Calculated properties

graphite (C) in P6_3/mmc, biaxially strained by +1% in the (0001) plane by vdW-DF (remark: without LO-TO splitting) → top zone-centre optical mode 1443 1/cm; vs experimental value: unstrained C (graphite, P63/mmc): highest zone-centre phonon = 1588 cm⁻¹ (E1u infrared-active mode, infrared spectroscopy)